Simulation summary

CsInF2Cl2 (P4/mmm)
functional: DFT (r2SCAN)
V/N: 25.5 Å³ per atom

ZrKCsF6 (No. 149), -3% biaxial strain parallel to (10-10)
functional: DFT (PBEsol)
calculated VBM–CBM gap: 6.99 eV

CsBrI2 (No. 166)
functional: DFT-LDA
remark: doubtful: it includes the strain energy of another functional's geometry
E_form: -1.16 eV/atom

BaCaAlAu2 (I-4m2)
functional: PET-OMAD-S (machine-learned potential)
V/N: 25.5 Å³ per atom

RhLi2O2F (No. 164)
functional: PET-OMat-S (machine-learned potential)
remark: without LO-TO splitting
ω_max(Γ): 575 cm^-1

HfMoGe2 (Imm2)
functional: hybrid DFT (HSE06)
E_form: -0.12 eV/atom

BiIn2SbS6 (No. 31)
functional: PBEsol+D3
calculated VBM–CBM gap: 1.28 eV

GaAl6BN8 (P-4m2), -1% biaxial strain in the (001) plane
functional: DFT (r2SCAN)
perpendicular strain ε⊥ along the (001) normal: 0.999 %

Ni3Sr2 (No. 164)
functional: hybrid DFT (HSE06)
E_form: 0.01 eV/atom

vanadium pentoxide (V2O5) (No. 12)
functional: DFT (PBEsol)
Debye temperature from elastic constants: 432.0 K

Cu2ScGdO2Te2 (No. 99)
functional: hybrid DFT (HSE06)
magnetization M: 0.88 μ_B/atom

CdKCl2Br (No. 123)
functional: SCAN+rVV10
V/N: 29.1 Å³ per atom